Calculated properties

[DFT-r2SCAN] Mo5NiTa6 (space group Immm, no. 71): volume = 16 Å^3/atom
[r2SCAN+rVV10] Ba3As2S8 (space group R-3m): volume = 26 Å^3/atom
[DFT-r2SCAN] Co4Ge6La11 (space group C2/m, no. 12): volume = 27 Å^3/atom
[r2SCAN+rVV10] Ce3HfS8Tl3 (space group R-3m, no. 166): volume = 29 Å^3/atom
[DFT-r2SCAN] Cs3NO3 (space group I4cm, no. 108): volume = 26 Å^3/atom
[DFT-r2SCAN] HfPd14Al (space group P4/mmm): volume = 15 Å^3/atom
[r2SCAN+U] Bi2NiO6Ru (space group P21/c, no. 14): volume = 12 Å^3/atom
[DFT-r2SCAN] MnFeAl2 (space group P4/mmm): volume = 13 Å^3/atom
[DFT-r2SCAN] SrIr4P3 (space group P4/mmm): volume = 17 Å^3/atom
[r2SCAN+rVV10] Y6ZnTe5 (space group C2/m): volume = 29 Å^3/atom
[DFT-r2SCAN] Al12GaY4 (space group Im-3m, no. 229): volume = 19 Å^3/atom
[DFT-r2SCAN] Co4Ga2La3 (space group C2/m, no. 12): volume = 20 Å^3/atom
[r2SCAN+rVV10] AsBiIn2 (space group P-4m2, no. 115): volume = 33 Å^3/atom
[DFT-r2SCAN] MgTiAu2 (space group Pmmm): volume = 17 Å^3/atom
[DFT-r2SCAN] BiCa4Ir (space group C2/c, no. 15): volume = 31 Å^3/atom
[r2SCAN+U] Li2O6TiV2 (space group P-1, no. 2): volume = 10 Å^3/atom